Relaxed structures from a DFT study of interstitial O near the interface of SiO2 on the polar faces of 4H-SiC

They can include metastable forms and reference structures, such as a clean host or a free molecule. Learned potentials proposed many of the starting structures, and made any amorphous part.

A periodic cell (C91H8O64Si120, charge -2), relaxed in r2SCAN:
283
Lattice="11.0972 0 0 -0.4268 11.089 0 -0.8096 0.6209 25.9901" pbc="T T T"
C 4.059 4.634 0.497
C 4.929 1.633 0.637
C 3.169 7.622 0.621
C 7.959 1.04 0.724
C 1.884 2.38 0.746
C 0.97 5.299 0.718
C 6.156 6.861 0.69
C 8.275 9.024 0.691
C 2.316 10.558 0.746
C 10.849 0.109 0.751
C 10.012 3.05 0.772
C 7.03 3.889 0.763
C 9.181 6.065 0.802
C 0.181 8.286 0.789
C 5.301 9.813 0.771
Si 3.623 2.896 1.232
Si 2.752 5.851 1.17
Si 6.594 2.174 1.341
Si 5.737 5.128 1.292
Si 7.852 7.319 1.348
Si 4.876 8.083 1.331
Si 1.893 8.816 1.339
Si 7.031 10.318 1.265
Si 1.458 0.659 1.373
Si 0.605 3.576 1.377
Si 8.734 4.317 1.382
Si -0.227 6.583 1.428
Si 9.982 9.496 1.372
Si 4.032 11.04 1.357
Si 9.63 1.363 1.487
C 2.749 5.84 3.116
C 1.467 0.666 3.245
C 6.591 2.151 3.219
C 3.617 2.897 3.151
C 0.618 3.606 3.247
C 8.732 4.355 3.246
C 5.725 5.11 3.185
C 7.873 7.317 3.223
C 4.877 8.069 3.206
C 1.903 8.802 3.219
C 9.998 9.518 3.245
C 7.033 10.309 3.176
C 4.033 11.034 3.228
C 9.599 1.386 3.315
C -0.224 6.569 3.275
Si 5.306 3.385 3.842
Si 2.338 4.123 3.823
Si 4.446 6.339 3.826
Si 1.494 7.069 3.85
Si 6.589 8.569 3.838
Si 6.172 0.428 3.855
Si 3.183 1.176 3.855
Si 0.209 1.893 3.916
Si 8.294 2.632 3.882
Si 10.442 4.839 3.885
Si 7.436 5.593 3.854
Si 9.579 7.802 3.886
Si 3.605 9.304 3.863
Si 0.617 10.024 3.879
Si 8.724 10.748 3.894
C 6.175 0.418 5.735
C 3.183 1.171 5.746
C 5.308 3.38 5.735
C 2.339 4.123 5.727
C 7.438 5.596 5.737
C 4.45 6.342 5.723
C 1.49 7.069 5.734
C 6.588 8.565 5.729
C 3.607 9.302 5.746
C 0.198 1.894 5.779
C 8.29 2.634 5.75
C 10.438 4.84 5.751
C 9.581 7.804 5.757
C 0.62 10.027 5.761
C 8.723 10.754 5.764
Si 1.479 0.666 6.409
Si 9.571 1.399 6.379
Si 6.583 2.138 6.379
Si 3.607 2.889 6.395
Si 0.636 3.623 6.388
Si 8.724 4.359 6.374
Si 5.725 5.111 6.368
Si 2.757 5.843 6.392
Si -0.222 6.568 6.366
Si 7.863 7.328 6.372
Si 4.881 8.068 6.382
Si 1.906 8.795 6.395
Si 10.009 9.53 6.405
Si 7.017 10.278 6.402
Si 4.044 11.027 6.383
C 9.563 1.403 8.229
C 8.724 4.359 8.24
C 5.721 5.114 8.243
C -0.22 6.564 8.218
C 7.859 7.336 8.237
C 1.477 0.667 8.279
C 6.578 2.131 8.253
C 3.607 2.884 8.284
C 0.64 3.622 8.256
C 2.753 5.842 8.28
C 4.883 8.066 8.266
C 1.906 8.795 8.265
C 10.01 9.534 8.27
C 7.018 10.282 8.283
C 4.051 11.026 8.252
Si 6.988 3.861 8.845
Si 9.159 6.115 8.833
Si 7.873 0.922 8.923
Si 4.88 1.651 8.944
Si 10.032 3.107 8.858
Si 4.025 4.608 8.931
Si 1.045 5.341 8.922
Si 6.161 6.837 8.903
Si 3.179 7.572 8.947
Si 0.192 8.28 8.897
Si 8.306 9.051 8.934
Si 5.312 9.788 8.932
Si 2.352 10.527 8.907
Si -0.682 11.278 8.905
Si 1.902 2.389 8.954
C -0.325 0.257 10.737
C 10.036 3.114 10.715
C 6.978 3.854 10.691
C 9.144 6.112 10.677
C 0.171 8.193 10.725
C 2.433 10.552 10.732
C 7.858 0.933 10.83
C 1.897 2.387 10.845
C 4.031 4.607 10.83
C 1.046 5.322 10.828
C 6.163 6.834 10.794
C 3.181 7.575 10.837
C 8.311 9.051 10.813
C 5.328 9.785 10.832
C 4.885 1.663 10.869
Si 8.721 4.363 11.114
Si 5.762 5.098 11.396
Si -0.267 6.545 11.397
Si 7.886 7.317 11.401
Si 1.446 0.577 11.473
Si 9.568 1.44 11.453
Si 6.595 2.171 11.457
Si 3.582 2.891 11.505
Si 0.607 3.602 11.469
Si 2.755 5.856 11.463
Si 4.883 8.065 11.473
Si 1.829 8.863 11.487
Si 10.103 9.57 11.466
Si 7.038 10.274 11.453
Si 4.037 11.003 11.477
O 0.623 10.027 12.069
C 8.729 4.342 12.838
C 5.811 5.081 13.28
C -0.297 6.548 13.313
C 7.888 7.26 13.303
C 6.995 10.29 13.348
C 1.494 0.799 13.37
C 6.613 2.181 13.392
C 0.55 3.649 13.437
C 2.783 5.837 13.372
C 4.929 8.051 13.425
C 1.951 8.713 13.426
C 9.89 9.537 13.385
C 4.005 10.985 13.419
C 9.576 1.458 13.463
C 3.596 2.929 13.476
Si 7.625 5.442 13.805
Si 0.614 10.053 13.84
Si 8.353 2.88 13.893
Si 10.188 4.815 13.858
Si 4.547 6.298 13.926
Si 1.426 7.043 13.945
Si 9.568 7.817 13.898
Si 6.147 0.429 13.963
Si 3.159 1.173 14.007
Si 0.222 1.904 14.048
Si 5.346 3.417 13.964
Si 2.252 4.185 14.045
Si 6.66 8.526 13.974
Si 8.693 10.779 13.986
Si 3.573 9.201 14.083
C 8.704 4.417 15.159
H 1.219 7.012 15.392
O 9.502 7.904 15.548
O 6.052 0.445 15.592
O 5.513 3.62 15.609
O 4.784 6.16 15.569
O 6.972 8.566 15.619
O 0.679 10.218 15.551
O 8.676 10.55 15.639
O 2.979 1.056 15.654
O 0.407 1.68 15.729
O 2.033 4.457 15.682
O 3.42 8.985 15.736
Si 1.534 0.542 16.221
H 8.683 4.463 16.245
Si 8.472 9.014 16.151
Si 5.193 4.912 16.524
Si 6.219 0.738 17.146
H 10.42 1.69 17.118
Si 2.421 5.131 17.102
O 2.465 6.747 17.129
Si 3.105 8.245 17.144
O 7.442 1.778 17.334
O 3.902 4.572 17.448
O 6.287 5.281 17.663
O 8.736 8.974 17.733
O 4.893 1.445 17.778
O 1.235 11.504 17.843
O 4.547 8.139 17.871
O 6.07 10.397 17.882
O 10.019 1.525 17.99
O 2.11 9.089 18.116
O 1.514 4.586 18.337
Si 8.605 2.147 18.387
O 8.722 3.769 18.535
O 8.954 6.483 18.712
Si 5.587 9.062 18.668
Si 1.491 10.332 18.942
Si 8.397 7.991 18.953
O 6.789 8.071 19.105
Si 4.566 2.218 19.161
Si 5.883 5.043 19.25
O 3.003 2.603 19.308
O 5.498 3.487 19.436
Si 8.698 5.077 19.486
Si 1.891 3.709 19.653
H 4.837 5.936 19.735
O 0.079 10.025 19.67
O 8.145 1.46 19.789
O 4.876 9.573 20.018
O 7.226 5.236 20.144
O 0.535 3.005 20.204
O 2.511 10.679 20.187
O 4.972 1.181 20.329
O 9.073 8.572 20.294
O 9.796 4.871 20.654
Si 4.06 10.778 20.687
Si -0.997 9.696 20.82
O 2.436 4.659 20.887
Si 8.668 1.169 21.278
Si -0.515 3.606 21.293
O 9.246 10.983 21.314
O 9.531 2.472 21.731
O 1.048 6.708 21.752
O -0.227 9.042 22.094
O 7.355 0.938 22.224
Si 1.649 5.257 22.175
O 4.512 10.679 22.246
O 0.407 4.228 22.5
Si 0.192 7.645 22.759
Si 5.623 11.533 23.074
O 9.961 6.801 23.196
O 2.527 5.526 23.509
O 5.23 1.587 23.838
O 8.834 4.46 24.088
O 1.139 7.911 24.051
O 4.088 3.702 24.212
O 9.77 2.034 24.312
O 5.077 5.989 24.302
O 3.932 8.179 24.262
O 6.671 8.251 24.268
O 2.38 10.109 24.325
O 8.706 10.378 24.323
O 6.16 10.659 24.31
O -0.001 11.24 24.323
O 2.626 1.574 24.353
Si 9.588 5.878 24.464
Si 3.673 5.18 24.608
Si 4.071 2.208 24.75
Si 5.318 7.513 24.817
Si 2.439 8.557 24.767
Si 7.314 9.672 24.834
Si 1.498 11.315 24.898
Si 9.632 11.626 24.883
Si 8.8 3.123 25.04
O 7.449 2.141 25.313
O -0.095 5.667 25.274
O 8.542 6.763 25.34
H 0.994 3.012 25.641
H 6.251 4.499 25.659
H -0.648 8.862 25.684
H 4.457 10.443 25.669

A periodic cell (C91H8O64Si120), relaxed in r2SCAN:
283
Lattice="11.0972 0 0 -0.4268 11.089 0 -0.8096 0.6209 25.9901" pbc="T T T"
C 4.059 4.644 0.489
C 4.929 1.643 0.637
C 3.169 7.635 0.613
C 7.959 1.05 0.723
C 1.883 2.391 0.747
C 0.971 5.31 0.715
C 6.156 6.873 0.687
C 8.275 9.035 0.694
C 2.316 10.57 0.746
C 10.849 0.119 0.756
C 10.011 3.061 0.775
C 7.031 3.899 0.764
C 9.183 6.076 0.801
C 0.182 8.299 0.79
C 5.3 9.826 0.773
Si 3.623 2.908 1.221
Si 2.753 5.863 1.156
Si 6.594 2.184 1.334
Si 5.736 5.139 1.279
Si 7.852 7.33 1.34
Si 4.875 8.095 1.319
Si 1.894 8.828 1.329
Si 7.031 10.33 1.257
Si 1.458 0.671 1.368
Si 0.604 3.588 1.37
Si 8.736 4.327 1.376
Si -0.226 6.595 1.421
Si 9.982 9.507 1.368
Si 4.031 11.052 1.352
Si 9.631 1.373 1.483
C 3.619 2.91 3.15
C 2.75 5.855 3.112
C 1.468 0.679 3.249
C 6.593 2.162 3.222
C 0.618 3.62 3.249
C 8.735 4.368 3.249
C 5.727 5.123 3.181
C 7.874 7.33 3.222
C 4.877 8.083 3.204
C 1.904 8.817 3.219
C 9.999 9.532 3.249
C 7.033 10.323 3.179
C 4.033 11.047 3.23
C 9.601 1.399 3.318
C -0.222 6.583 3.275
Si 6.17 0.44 3.849
Si 3.184 1.19 3.846
Si 5.309 3.399 3.828
Si 2.34 4.138 3.808
Si 7.437 5.606 3.841
Si 4.447 6.353 3.81
Si 1.496 7.084 3.838
Si 6.59 8.583 3.824
Si 0.21 1.907 3.908
Si 8.298 2.644 3.876
Si 10.445 4.856 3.877
Si 9.581 7.815 3.876
Si 3.606 9.319 3.854
Si 0.619 10.038 3.869
Si 8.725 10.762 3.887
C 6.169 0.431 5.744
C 5.313 3.395 5.73
C 2.343 4.14 5.72
C 7.442 5.61 5.732
C 4.453 6.358 5.715
C 1.493 7.088 5.734
C 6.589 8.58 5.724
C 3.607 9.318 5.75
C 3.185 1.187 5.75
C 0.202 1.91 5.784
C 8.298 2.645 5.757
C 10.444 4.864 5.756
C 9.584 7.821 5.759
C 0.622 10.043 5.764
C 8.723 10.768 5.769
Si 5.73 5.127 6.347
Si 1.483 0.682 6.396
Si 9.579 1.409 6.376
Si 6.587 2.153 6.365
Si 3.613 2.909 6.374
Si 0.64 3.643 6.369
Si 8.729 4.376 6.358
Si 2.762 5.859 6.369
Si -0.216 6.593 6.36
Si 7.864 7.343 6.352
Si 4.884 8.082 6.361
Si 1.907 8.813 6.381
Si 10.01 9.546 6.39
Si 7.014 10.291 6.387
Si 4.037 11.04 6.384
C 9.579 1.408 8.248
C 6.584 2.147 8.248
C 0.645 3.645 8.248
C 8.734 4.377 8.234
C 5.728 5.133 8.229
C -0.212 6.6 8.236
C 7.861 7.353 8.228
C 1.483 0.686 8.288
C 3.615 2.907 8.274
C 2.758 5.861 8.268
C 4.885 8.082 8.259
C 1.908 8.814 8.273
C 10.012 9.554 8.275
C 7.013 10.296 8.281
C 4.036 11.038 8.286
Si 10.04 3.125 8.841
Si 6.996 3.881 8.821
Si 9.161 6.135 8.814
Si 7.876 0.935 8.906
Si 4.886 1.675 8.929
Si 1.912 2.42 8.916
Si 4.035 4.633 8.904
Si 1.052 5.364 8.901
Si 6.164 6.852 8.882
Si 3.188 7.583 8.911
Si 0.198 8.32 8.896
Si 8.299 9.066 8.9
Si 5.308 9.798 8.924
Si 2.333 10.537 8.919
Si -0.661 11.285 8.904
C 10.05 3.115 10.703
C 6.992 3.88 10.669
C 9.157 6.146 10.66
C 7.88 0.942 10.815
C 1.912 2.431 10.822
C 4.041 4.643 10.809
C 1.047 5.36 10.812
C 6.165 6.854 10.78
C 3.189 7.581 10.819
C 0.194 8.315 10.786
C 8.3 9.07 10.797
C 5.306 9.794 10.838
C 2.33 10.533 10.818
C -0.661 11.296 10.797
C 4.888 1.687 10.858
Si 8.736 4.382 11.092
Si 1.48 0.698 11.413
Si 9.589 1.445 11.448
Si 6.622 2.201 11.428
Si 5.777 5.116 11.381
Si -0.266 6.58 11.383
Si 7.879 7.326 11.386
Si 1.897 8.799 11.432
Si 10.021 9.566 11.401
Si 7.02 10.3 11.443
Si 3.604 2.943 11.482
Si 0.602 3.638 11.452
Si 2.756 5.862 11.454
Si 4.89 8.064 11.477
Si 4.029 11.033 11.472
C 8.751 4.38 12.814
C 1.499 0.705 13.271
C 6.683 2.263 13.343
C 5.834 5.089 13.264
C -0.319 6.54 13.278
C 7.891 7.308 13.284
C 1.837 8.74 13.307
C 10.037 9.587 13.276
C 7.016 10.306 13.332
C 9.585 1.473 13.428
C 3.582 3.034 13.428
C 0.56 3.64 13.408
C 2.76 5.879 13.364
C 4.91 7.989 13.423
C 4.105 11.309 13.363
Si 10.194 4.816 13.845
Si 7.646 5.469 13.796
Si 9.589 7.841 13.843
Si 6.269 0.569 13.945
Si 8.381 2.928 13.868
Si 5.371 3.435 13.945
Si 4.554 6.242 13.938
Si 1.353 7.032 13.913
Si 0.657 10.064 13.9
Si 8.737 10.793 13.936
Si 3.151 1.322 13.951
Si 0.222 1.884 14.002
Si 2.235 4.228 14.036
Si 6.638 8.551 13.98
Si 3.444 8.829 14.213
O 3.847 10.353 14.431
C 8.728 4.438 15.143
H 1.169 7.02 15.364
O 9.536 7.958 15.477
O 0.774 10.239 15.539
O 6.186 0.568 15.555
O 2.934 1.23 15.584
O 5.537 3.574 15.583
O 4.739 6.064 15.575
O 6.982 8.579 15.61
O 8.745 10.53 15.569
O 0.396 1.643 15.666
O 1.979 4.437 15.661
O 3.146 8.373 15.731
Si 8.488 9.019 16.135
Si 1.573 0.593 16.222
H 8.709 4.47 16.23
Si 5.156 4.821 16.541
Si 6.218 0.739 17.141
H 10.394 1.706 17.103
Si 2.353 4.935 17.161
Si 2.966 8.006 17.288
O 7.455 1.742 17.392
O 3.86 4.409 17.421
O 2.317 6.531 17.382
O 4.882 1.456 17.738
O 6.239 5.217 17.669
O 8.77 8.963 17.7
O 5.966 10.341 17.798
O 1.301 11.479 17.816
O 4.456 8.072 17.899
O 10.037 1.505 17.981
O 1.996 9.001 18.116
O 1.446 4.271 18.32
Si 8.631 2.135 18.417
O 8.746 3.762 18.505
Si 5.546 9.006 18.632
O 8.977 6.479 18.716
Si 8.4 7.985 18.93
Si 1.482 10.298 18.945
O 6.785 8.028 18.985
Si 4.585 2.157 19.175
Si 5.892 4.991 19.276
O 3.02 2.478 19.412
O 5.494 3.44 19.467
Si 8.73 5.059 19.479
Si 1.862 3.547 19.719
O 0.056 10.079 19.663
O 8.187 1.455 19.816
H 4.845 5.888 19.757
O 4.915 9.489 20.026
O 7.253 5.203 20.13
O 2.55 10.609 20.147
O 5.058 1.075 20.268
O 0.522 2.859 20.316
O 9.034 8.62 20.262
O 9.84 4.829 20.625
Si 4.095 10.704 20.676
Si 10.086 9.713 20.82
O 2.386 4.606 20.865
Si 8.66 1.164 21.322
Si -0.528 3.568 21.345
O 9.255 10.993 21.358
O 1.052 6.69 21.738
O 9.472 2.489 21.799
O -0.222 9.022 22.056
O 7.332 0.912 22.229
Si 1.638 5.236 22.168
O 4.507 10.638 22.242
O 0.393 4.224 22.53
Si 0.201 7.636 22.741
Si 5.604 11.507 23.079
O 9.968 6.802 23.189
O 2.539 5.509 23.486
O 5.2 1.562 23.827
O 1.151 7.918 24.029
O 8.829 4.472 24.093
O 4.12 3.707 24.217
O 9.777 2.047 24.328
O 5.081 6.001 24.298
O 3.938 8.194 24.258
O 6.682 8.253 24.268
O 2.384 10.127 24.324
O 8.701 10.392 24.326
O 6.146 10.654 24.327
O -0.005 11.239 24.325
O 2.608 1.6 24.36
Si 9.592 5.887 24.461
Si 3.681 5.184 24.592
Si 4.066 2.212 24.745
Si 5.322 7.523 24.809
Si 2.442 8.571 24.753
Si 7.315 9.676 24.834
Si 1.494 11.329 24.894
Si 9.631 11.635 24.884
Si 8.797 3.135 25.039
O 7.443 2.153 25.313
O -0.091 5.674 25.274
O 8.554 6.779 25.342
H 0.991 3.023 25.642
H 6.254 4.507 25.659
H -0.649 8.874 25.684
H 4.456 10.458 25.671

A periodic cell (C91H8O64Si120, charge +1, net moment 1 μB), relaxed in r2SCAN:
283
Lattice="11.0972 0 0 -0.4268 11.089 0 -0.8096 0.6209 25.9901" pbc="T T T"
C 4.056 4.648 0.487
C 4.926 1.647 0.635
C 3.168 7.639 0.61
C 7.959 1.055 0.716
C 1.881 2.396 0.744
C 0.967 5.312 0.706
C 6.157 6.877 0.685
C 8.276 9.04 0.692
C 2.315 10.575 0.743
C 10.849 0.123 0.753
C 10.008 3.064 0.772
C 7.028 3.902 0.761
C 9.184 6.077 0.791
C 0.183 8.303 0.787
C 5.299 9.83 0.77
Si 3.621 2.914 1.218
Si 2.752 5.871 1.153
Si 6.589 2.189 1.331
Si 5.733 5.145 1.276
Si 7.849 7.339 1.338
Si 4.873 8.101 1.316
Si 1.895 8.835 1.326
Si 7.028 10.336 1.253
Si 4.028 11.058 1.348
Si 1.456 0.675 1.365
Si 0.599 3.591 1.369
Si 8.732 4.329 1.373
Si -0.227 6.605 1.421
Si 9.98 9.514 1.366
Si 9.63 1.378 1.481
C 3.618 2.913 3.149
C 2.748 5.858 3.11
C 1.468 0.684 3.247
C 6.593 2.165 3.22
C 0.617 3.624 3.248
C 8.733 4.372 3.246
C 5.726 5.126 3.179
C 7.875 7.333 3.22
C 4.876 8.087 3.202
C 1.904 8.821 3.217
C 10 9.536 3.248
C 7.033 10.327 3.176
C 4.033 11.051 3.229
C 9.601 1.402 3.317
C -0.222 6.587 3.272
Si 6.167 0.445 3.849
Si 3.182 1.195 3.845
Si 5.306 3.403 3.827
Si 2.338 4.143 3.807
Si 7.435 5.61 3.84
Si 4.446 6.358 3.809
Si 1.496 7.091 3.838
Si 6.588 8.588 3.822
Si 0.208 1.911 3.908
Si 8.296 2.648 3.875
Si 10.443 4.86 3.876
Si 9.579 7.822 3.877
Si 3.604 9.324 3.853
Si 0.618 10.043 3.869
Si 8.723 10.767 3.886
C 6.169 0.434 5.743
C 3.185 1.19 5.75
C 5.313 3.398 5.729
C 2.343 4.143 5.72
C 7.442 5.614 5.731
C 4.452 6.361 5.714
C 1.493 7.092 5.734
C 6.588 8.583 5.723
C 3.607 9.322 5.749
C 0.202 1.913 5.784
C 8.297 2.649 5.756
C 10.443 4.867 5.755
C 9.584 7.825 5.759
C 0.622 10.047 5.764
C 8.723 10.771 5.768
Si 5.73 5.129 6.347
Si 1.484 0.684 6.397
Si 9.58 1.412 6.377
Si 6.587 2.155 6.366
Si 3.614 2.911 6.375
Si 0.64 3.645 6.37
Si 8.729 4.378 6.359
Si 2.762 5.861 6.37
Si -0.215 6.596 6.361
Si 7.864 7.345 6.353
Si 4.884 8.084 6.362
Si 1.908 8.815 6.382
Si 10.011 9.549 6.391
Si 7.014 10.294 6.388
Si 4.037 11.043 6.386
C 9.578 1.412 8.249
C 6.583 2.15 8.248
C 0.645 3.649 8.249
C 8.733 4.38 8.234
C 5.727 5.137 8.229
C -0.212 6.604 8.237
C 7.86 7.357 8.228
C 1.482 0.69 8.288
C 3.614 2.91 8.274
C 2.757 5.865 8.268
C 4.884 8.085 8.259
C 1.907 8.818 8.274
C 10.011 9.558 8.275
C 7.012 10.3 8.282
C 4.035 11.042 8.287
Si 10.04 3.127 8.845
Si 6.996 3.883 8.824
Si 9.162 6.138 8.817
Si 7.876 0.937 8.91
Si 4.886 1.678 8.933
Si 1.913 2.422 8.92
Si 4.036 4.635 8.908
Si 1.053 5.366 8.905
Si 6.165 6.854 8.885
Si 3.188 7.585 8.915
Si 0.199 8.322 8.899
Si 8.299 9.068 8.903
Si 5.308 9.8 8.927
Si 2.333 10.538 8.922
Si -0.66 11.287 8.908
C 10.05 3.117 10.706
C 6.989 3.883 10.67
C 9.156 6.15 10.661
C 7.88 0.945 10.816
C 1.912 2.436 10.824
C 4.04 4.647 10.81
C 1.046 5.364 10.814
C 6.164 6.858 10.781
C 3.188 7.585 10.82
C 0.193 8.318 10.787
C 8.299 9.074 10.798
C 5.305 9.797 10.839
C 2.328 10.536 10.819
C -0.662 11.301 10.799
C 4.886 1.691 10.859
Si 8.732 4.389 11.096
Si 1.479 0.704 11.419
Si 6.619 2.206 11.434
Si 5.774 5.122 11.387
Si -0.269 6.585 11.39
Si 7.876 7.331 11.392
Si 1.893 8.804 11.439
Si 10.018 9.571 11.407
Si 7.018 10.305 11.449
Si 9.586 1.45 11.456
Si 3.603 2.949 11.489
Si 0.6 3.644 11.46
Si 2.754 5.867 11.461
Si 4.887 8.069 11.485
Si 4.027 11.039 11.477
C 8.752 4.38 12.817
C 1.5 0.708 13.273
C 6.682 2.265 13.346
C 5.835 5.093 13.266
C -0.32 6.543 13.281
C 7.891 7.31 13.286
C 1.837 8.742 13.311
C 10.037 9.589 13.278
C 7.014 10.308 13.335
C 9.585 1.474 13.431
C 3.584 3.038 13.431
C 0.56 3.642 13.41
C 2.761 5.881 13.367
C 4.91 7.993 13.426
C 4.104 11.309 13.367
Si 7.645 5.473 13.803
Si 8.38 2.932 13.877
Si 10.193 4.82 13.854
Si 4.555 6.246 13.947
Si 1.351 7.034 13.921
Si 9.588 7.845 13.851
Si 0.656 10.068 13.907
Si 8.736 10.796 13.944
Si 6.27 0.573 13.956
Si 3.149 1.328 13.96
Si 0.221 1.888 14.012
Si 5.372 3.441 13.954
Si 2.232 4.231 14.046
Si 6.637 8.554 13.988
Si 3.443 8.829 14.221
O 3.84 10.358 14.428
C 8.726 4.442 15.148
H 1.166 7.023 15.371
O 9.534 7.962 15.481
O 0.774 10.245 15.543
O 6.181 0.567 15.561
O 2.933 1.234 15.589
O 5.54 3.58 15.587
O 4.742 6.068 15.578
O 6.982 8.582 15.613
O 8.744 10.532 15.573
O 0.396 1.648 15.669
O 1.973 4.44 15.666
O 3.144 8.375 15.736
Si 8.486 9.022 16.145
Si 1.572 0.597 16.232
H 8.706 4.475 16.234
Si 5.156 4.826 16.551
H 10.399 1.722 17.121
Si 6.219 0.739 17.151
Si 2.348 4.938 17.169
Si 2.963 8.008 17.296
O 7.462 1.738 17.388
O 3.856 4.411 17.421
O 2.311 6.534 17.379
O 4.884 1.46 17.742
O 6.237 5.223 17.677
O 8.768 8.967 17.707
O 5.963 10.339 17.801
O 1.301 11.483 17.822
O 4.455 8.071 17.902
O 10.039 1.51 17.994
O 1.994 9.005 18.119
O 1.443 4.27 18.325
Si 8.629 2.139 18.421
O 8.741 3.767 18.501
Si 5.543 9.005 18.638
O 8.976 6.483 18.716
Si 8.398 7.986 18.937
O 6.783 8.029 18.989
Si 1.479 10.3 18.951
Si 4.587 2.16 19.181
Si 5.893 4.995 19.286
O 3.021 2.48 19.415
O 5.495 3.443 19.47
Si 8.73 5.063 19.479
Si 1.862 3.546 19.724
O 0.05 10.083 19.663
O 8.178 1.462 19.818
H 4.845 5.891 19.766
O 4.909 9.488 20.031
O 7.256 5.206 20.137
O 2.546 10.611 20.153
O 5.058 1.074 20.272
O 0.524 2.857 20.324
O 9.031 8.622 20.27
O 9.844 4.83 20.622
Si 4.091 10.705 20.678
Si 10.081 9.719 20.821
O 2.385 4.608 20.869
Si 8.656 1.17 21.323
Si -0.529 3.57 21.345
O 9.251 11 21.361
O 1.053 6.697 21.737
O 9.468 2.495 21.802
O -0.223 9.033 22.059
O 7.331 0.916 22.235
Si 1.634 5.241 22.165
O 4.502 10.639 22.246
O 0.387 4.233 22.534
Si 0.201 7.645 22.735
Si 5.601 11.508 23.076
O 9.966 6.811 23.185
O 2.533 5.515 23.489
O 5.202 1.561 23.834
O 1.147 7.925 24.03
O 8.824 4.479 24.094
O 4.122 3.712 24.217
O 9.776 2.051 24.328
O 5.082 6.003 24.299
O 3.94 8.199 24.257
O 6.688 8.25 24.27
O 2.388 10.133 24.324
O 8.701 10.393 24.326
O 6.143 10.653 24.327
O -0.006 11.24 24.323
O 2.604 1.608 24.36
Si 9.591 5.892 24.449
Si 3.68 5.188 24.584
Si 4.064 2.216 24.739
Si 2.442 8.576 24.745
Si 5.323 7.527 24.802
Si 7.315 9.679 24.827
Si 1.494 11.334 24.887
Si 9.631 11.637 24.877
Si 8.795 3.138 25.033
O 7.441 2.155 25.313
O -0.096 5.687 25.275
O 8.561 6.787 25.345
H 0.989 3.028 25.639
H 6.251 4.509 25.656
H -0.647 8.878 25.681
H 4.455 10.462 25.668
